DFT results

Compound & Symmetry & Method & Result \\
\hline
Na3SrEu2Sb3 & Amm2 & r²SCAN+rVV10 & saturation magnetic polarisation Js 0.59 T \\
Bi6SnO12 & #148 & DFT (r2SCAN) & saturation magnetic polarisation Js 0.076 T; electron spin polarisation at εF -52 % \\
Ce2Rh3Be & #166 & DFT (r2SCAN) & saturation magnetic polarisation Js 0.13 T; electron spin polarisation at εF 40 % \\
Nb5Mn4Fe & #123 & DFT (r2SCAN) & saturation magnetic polarisation Js 0.085 T; electron spin polarisation at εF 41 % \\
VO2Te & #12 & r²SCAN+U & saturation magnetic polarisation Js 0.49 T; electron spin polarisation at εF 49 % \\
Eu2NiRhIn4 & #38 & DFT (r2SCAN) & saturation magnetic polarisation Js 0.91 T; electron spin polarisation at εF 46 % \\
Li4Mn3TaS8 & R-3m & DFT (r2SCAN) & saturation magnetic polarisation Js 0.20 T; electron spin polarisation at εF 32 % \\
VMn6Ge & #123 & DFT (r2SCAN) & saturation magnetic polarisation Js 0.41 T; electron spin polarisation at εF -25 % \\
La6CrGe2Se14 & P1 & r²SCAN+rVV10 & saturation magnetic polarisation Js 0.077 T \\
Mn2AuS4 & #227 & DFT (r2SCAN) & saturation magnetic polarisation Js 0.62 T; electron spin polarisation at εF 100 % \\
RbTl2UBr6 & #146 & r²SCAN+U & saturation magnetic polarisation Js 0.084 T \\
Sc5HfC4 & #12 & DFT (r2SCAN) & saturation magnetic polarisation Js 0.081 T; electron spin polarisation at εF -33 % \\